HfO2 (#29), Si_Hf–O_i, energetically preferred configuration in each charge state by DD-r2SCAN (remark: not checked against measurements) -> transition level (0/2−) above Ev 2.63 eV, linear pressure coefficient of ε(0/-2) − E_VBM 12 meV/GPa, pressure derivative of the (0/-2) level depth below the conduction-band minimum -1 meV/GPa
ZnInGaO4 (R3m), K on Ga's site by r2SCAN with HSE06 band edges + a polaron self-interaction correction (remark: the host's gap may be too narrow) -> double acceptor level (−/2−) above Ev 1.70 eV, double acceptor level (−/2−) below Ec 1.33 eV